According to ωB97M-V/SMD//B3LYP-D4, the first activated complex formed when an aqueous OH⁻ ion breaks the silicon–germanium bond of the SiGe model compound SiH2(GeH3)-GeH3 (6 further explicit waters, etchant at 1 mol/L, associative path; at this point: Si-O forms) has a Wiberg bond order between the central Si and the leaving Ge of 0.98, a q_IAO(central Si) of 0.38 e, an IAO charge q(Ge) of the leaving atom of 0.21 e and a bond order (Wiberg) of the nascent Si–O bond of 0.18.

According to HSE06 ΔSCF, an O atom (bonded to 3 Ga at 1.93 to 2.04 Å; 3.7 Å from the defect's centre; 4.0 Å into the amorphous InGa3Zn2O8 from the other interface) at an O vacancy with added 2 H (charge +4; 6.2 Å into the amorphous InGa3Zn2O8 from the interface) in a stack of amorphous HfO2 on amorphous InGa3Zn2O8 (remark: atoms' shifts narrowly missed their lab check; one small model of the interface; includes a wider rearrangement of the stack; atoms move off their sites; the passivant doesn't stay bonded at the defect) has an O 1s XPS peak shift toward higher binding energy from the average position inside the amorphous InGa3Zn2O8 before the defect is introduced of 0.32 eV.

At the ωB97M-V//ωB97X-D3(BJ) level, the reaction of Pt(CH3)2(CO)2 with Si2H6 to form Pt(SiH3)(CH3)(CO)2 and SiH3CH3 in the gas phase (remark: not checked against measurements; a far lower saddle may exist) shows a TS enthalpy at 298 K relative to separated reactants (singlet pathway, step 2 of 2) of 79.0 kJ/mol.

At the r2SCAN molecular dynamics level, one impact of a neutral 15 eV Ar atom on amorphous Al2O3 (bare surface) (normal impact, in-plane distance from the aim point 0.79 Å for O (depth 0.6 Å) and 0.88 Å for Al (depth 1.2 Å), sample at 0 K, depths referenced to the topmost host atom, negative outward) (remark: the total energy wasn't well conserved; one trajectory, not a mean; a learned potential made the glass) shows a total kinetic energy of the slab atoms after 1.3 fs of 0.00 eV, a total kinetic energy of the slab atoms after 8.9 fs of 0.00 eV, a total kinetic energy of the slab atoms after 16.7 fs of 0.08 eV, a total kinetic energy of the slab atoms after 25.4 fs of 2.16 eV, a total kinetic energy of the slab atoms after 34.2 fs of 3.93 eV and a total kinetic energy of the slab atoms after 46.5 fs of 7.88 eV.

According to LAK on r2SCAN geometries, an In atom (neighbours O at 2.05, 2.21 and 2.24 Å; H at 1.85 Å; nearest metal Ga at 3.03 Å; 1.69 Å from the defect) at an O vacancy with one H 2.2 Å away (charge 0; as H on metal; the missing O was bonded to 2 In and 1 Ga; the metals nearest to the vacant site are In at 1.7 Å, Ga at 1.9 Å, In at 2.9 Å, Zn at 3.2 Å and In at 3.4 Å) in amorphous In-Ga-Zn oxide (In:Ga:Zn = 3:1:1) (remark: not checked against measurements; a learned potential made the glass; it may ionize in a larger cell; the isotropic part lacks core polarization; this form is never the stable one in HSE06) has an isotropic hyperfine interaction with the indium-115 nucleus of 1128 MHz, a weakest principal hyperfine coupling to the indium-115 nucleus of 1067 MHz, a ¹¹⁵In A-tensor principal value (middle by absolute value) of 1080 MHz and a ¹¹⁵In A-tensor principal value (largest by absolute value) of 1237 MHz.

According to RPBE, Si at the [1-10] Σ11 (332) symmetric tilt grain boundary in bcc W (solute coverage of one atom per 0.94 nm²) (remark: the same calculation in r2SCAN missed its lab check) has a min E_seg vs. substitutional solute in bulk W (E_seg < 0: segregation favored) of -1.16 eV.

According to rev-vdW-DF2, SiIN(C(CH3)(NCH3))(CH3)* → Me-amd* + SiI* on the Co/Si-terminated CoSi2(110) surface (Me-amd: N,N'-dimethylacetamidinate) (remark: this method missed its lab check) has an activation energy (Ea) relative to the adsorbed reactant state of 0.29 eV.

At the PBEsol on HSE06 geometries level, a S–Sr defect pair (S_O–Sr_Hf) in m-HfO2 (charge -1, spin 1/2, on the O site with 3 Hf at a mean 2.08 Å, about C1 symmetry, nucleus: O with 3 Hf at 2.06 to 2.25 Å and 1 S at 2.33 Å, 2.33 Å from the atom with the most spin) (remark: this charge is never the stable one) shows an isotropic ¹⁷O HFCC of -39.7 MHz, an axial component of the ¹⁷O hyperfine tensor, (A∥ − A_iso)/2 of -42.5 MHz, a ¹⁷O quadrupole coupling constant of -2.81 MHz and an integrated spin magnetization in the atom's Voronoi volume of 0.266 electrons.

At the HSE06 on r2SCAN geometries level, an O atom (bonded to 2 In, 1 Ga and 1 Zn; 3.97 Å from the defect) at an O vacancy holding two H (charge 0; as two H on metals; the missing O was bonded to 1 Ga and 3 Zn; nearest metals Zn at 1.9 Å, Zn at 2.0 Å, Zn at 2.5 Å, Ga at 3.2 Å and Zn at 3.3 Å) in amorphous phase of In-Ga-Zn-O with 2:1:3 cation stoichiometry (remark: such values missed their lab check; a learned potential made the glass) shows a ¹⁷O quadrupole coupling constant (C_Q) of 2.89 MHz.

At the rev-vdW-DF2 level, the band of the O-C stretch of CH3 bonded to O (one mode per cell) at the reacting site before the step OMe* → O* + CH3* (earlier: OMe is adsorbed alone) on bare Ru(0001) surface (in-plane cell area of 1.0 nm²) (remark: such values missed their lab check in r2SCAN+rVV10) shows a vibrational frequency in the harmonic approximation of 971 1/cm.

At the r²SCAN level, an O atom (bonded to 3 Ga; 2.22 Å from the defect) at an O vacancy (charge 0; the missing O was bonded to 2 Ga and 1 Zn; nearest metals Ga at 1.4 Å, Zn at 1.9 Å, Ga at 2.0 Å, Ga at 3.3 Å and Ga at 3.4 Å) in amorphous gallium zinc oxide with an atomic Ga:Zn ratio of 1:1 (remark: such values missed their lab check; a learned potential made the glass) shows a ¹⁷O quadrupole coupling constant (C_Q) of 6.24 MHz and an asymmetry ηQ of the quadrupole coupling tensor of 0.27.

At the r2SCAN + T-matrix and Boltzmann transport level, a substitutional Er impurity in α-germanium (+1 charge state, Er displaced from the lattice site on relaxation, without phonon–carrier scattering) (remark: this method missed its lab check on dopants that give free carriers; rough, as its electronic state depends on the k-points; sensitive to a small gap between the defect's levels; its structure depends on the supercell's size) shows a κL at 300 K with 1 × 10¹⁷ defects/cm³ of 60.0 W/mK, a 300 K lattice thermal conductivity at a defect density of 1E18 cm-3 of 57.2 W/mK, a lattice thermal conductivity at 300 K for a defect concentration of 1 × 10¹⁹ cm⁻³ of 45.7 W/mK and a κph (T = 300 K, N_def = 1 × 10²⁰ cm⁻³) of 23.3 W/mK.

At the DD-PBE0 on HSE06 geometries level, a W–H defect pair (W_Hf–H_i) in HfZrO4 [Pc, #7] (polar orthorhombic phase, Hf and Zr in alternate (001) planes, charge +1, spin 1, about C1 symmetry, nucleus: O with 1 W at 2.07 Å, 2 Zr at 2.15 to 2.28 Å and 1 Hf at 2.23 Å, 2.07 Å from the atom with the most spin) shows an isotropic ¹⁷O HFCC of 1.00 MHz, an axial component of the ¹⁷O hyperfine tensor, (A∥ − A_iso)/2 of 2.26 MHz and an integrated spin magnetization in the atom's Voronoi volume of 0.070 electrons.

At the r²SCAN level, an In atom (bonded to 7 O; 3.90 Å from the defect) at an O vacancy (charge 0; the missing O was bonded to 4 In; nearest metals In at 1.8 Å, In at 1.9 Å, In at 2.4 Å, In at 2.5 Å and Ga at 3.5 Å) in amorphous indium gallium oxide with an atomic In:Ga ratio of 2:1 (remark: such values missed their lab check, which had only other elements; a learned potential made the glass) shows an indium-115 quadrupolar coupling C_Q of -243 MHz and an asymmetry ηQ of the quadrupole coupling tensor of 0.72.

At the r²SCAN level, an In atom (bonded to 6 O; 3.72 Å from the defect) at an O vacancy with one H 2.6 Å away (charge -1; as H on metal; the missing O was bonded to 4 In; the metals nearest to the vacant site are In at 1.8 Å, In at 2.1 Å, In at 2.3 Å, In at 3.0 Å and In at 3.9 Å) in glassy In2O3 (remark: not checked against measurements; a learned potential made the glass; it may ionize in a larger cell; metals trap two of the electrons, and in HSE06 such forms are almost never as stable as charge +1; without the cell's charged background, about 0.2 eV higher per unit of positive charge; with the core hole its sign may differ) shows an initial-state chemical shift of the In 1s binding energy from its mean in the defect-free film of 0.24 eV and an initial-state indium 1s core-electron binding energy minus that of the same atom without the defect of 0.08 eV.

At the optB88-vdW//rev-vdW-DF2 level, the reaction Ti(CH3CH(CH3)O)4* → Ti(CH3CH(CH3)O)3(CH3C(CH3)O)* + H* on Si/Ti-terminated Ti5Si3(0001) (remark: this method puts whole depositions too far uphill; the program warned about an electronic state) shows a reaction energy E_rxn, non-interacting separate adsorbates of -0.51 eV.

At the r²SCAN level, a Zn atom (bonded to 3 O and 1 H; to 5 O without the defect; 1.82 Å from the defect) at an O vacancy with one H 2.2 Å away (charge -1; as H on metal; the missing O was bonded to 1 In, 1 Ga and 2 Zn; the metals nearest to the vacant site are Zn at 1.4 Å, Ga at 1.5 Å, Zn at 2.0 Å, In at 2.4 Å and Zn at 3.4 Å) in amorphous phase of In-Ga-Zn-O with 4:2:3 cation stoichiometry (remark: not checked against measurements; a learned potential made the glass; it may ionize in a larger cell; metals trap two of the electrons, and in HSE06 such forms are almost never as stable as charge +1; without the cell's charged background, about 0.2 eV higher per unit of positive charge; with the core hole its sign may differ) shows an initial-state chemical shift of the Zn 1s binding energy from its mean in the defect-free film of 0.27 eV and an initial-state zinc 1s core-electron binding energy minus that of the same atom without the defect of 0.41 eV.

At the r²SCAN level, F_i at the 30° P-core Shockley partial in cubic InP [F-43m, #216] (Burgers vector 1/6⟨112⟩, line along ⟨110⟩, glide plane (111), core structure: glide set, with its core atoms paired along the line, one defect per 16.7 Å of line) (remark: this method missed its lab check in Si; includes the potential of a charged line, which depends on the cell) shows a segregation energy to the dislocation for charge state -1, sign chosen so that positive means attraction of 0.77 eV.

At the rev-vdW-DF2 level, Sc(Me-amd)Cp adsorbed on Sc/Si-terminated ScSi(010) (axes c < a < b) (Me-amd: N,N'-dimethylacetamidinate) shows a Bader charge on the adsorbate (net) of -0.50 e, a ΔΦ_ads at an area of 1.6 nm² per adsorbate of -0.33 eV and a wavenumber of the stiffest harmonic adsorbate mode of 3133 1/cm.

According to r2SCAN ΔSCF on r2SCAN+rVV10 geometries, a C atom (in C2H6Ga; bonded to 3 H and Ga; one of 2 alike) of reacted GaMe3 (split into C2H6Ga (on O) and C2H6 (with CH3 from the slab, with no bond to the surface)) on α-cristobalite SiO2(101) with 4.9 OCH3 per nm² (coverage 0.61 per nm²) (remark: not checked against measurements; other products may be lower) has a C 1s binding energy shift with respect to C bound to 3 H and one Ga in gaseous trimethylgallium of -1.32 eV, an initial-state part of the C 1s binding-energy shift relative to C bonded to 3 H and Ga in gas-phase GaMe3 of -0.48 eV and a relaxation part of the C 1s core-level binding-energy shift relative to C with 3 H and Ga neighbors in isolated gas-phase GaMe3 of -0.84 eV.

According to PBEsol on HSE06 geometries, a Ti substitutional on Mg (Ti_Mg) in periclase (MgO) (charge +1, spin 1/2, about D4h symmetry, nucleus: O with 1 Ti at 2.09 Å and 5 Mg at 2.12 to 2.14 Å, 2.09 Å from the atom with the most spin, mean of 4 alike) has an isotropic ¹⁷O HFCC of 2.16 MHz, an axial component of the ¹⁷O hyperfine tensor, (A∥ − A_iso)/2 of -4.46 MHz, a ¹⁷O quadrupole coupling constant of 0.88 MHz and an integrated spin magnetization in the atom's Voronoi volume of 0.033 electrons.

According to HSE06, a Ge vacancy near the interface of SiO2 on Si0.75Ge0.25(110) strained to Si (4.6 Å into the Si0.75Ge0.25 from interface 2, at a site bonded to 4 Si) (remark: one site in one model) has a net spin moment, q = -2 of 0.00 μB and a shortest Si-Si distance across the vacancy in charge state -2 of 2.47 angstrom.

At the ωB97M-V/C-PCM//B3LYP-D4 level, the reaction in which H2PO4⁻ cleaves the B–O bond of the borosilicate glass model fragment B(OH)F-OSi(OH)3 in an aqueous medium (extra explicit waters: 3, etchant: 1 M, mechanism: associative) (remark: this method missed its lab check; no saddle was found, so a constrained structure stands in for it) shows a ΔG‡(TS1) vs. separated reactants (B–O formation, 25 °C) of 5.5 kJ/mol.

At the r2SCAN on HSE06 geometries level, a Mn substitutional on La (Mn_La) in A-type La2O3 (charge 0, spin 2, about C1 symmetry, nucleus: O with 1 Mn at 1.93 Å and 4 La at 2.72 to 2.89 Å, 1.93 Å from the atom with the most spin) shows a ¹⁷O quadrupole coupling constant of -3.42 MHz and an integrated spin magnetization in the atom's Voronoi volume of 0.040 electrons.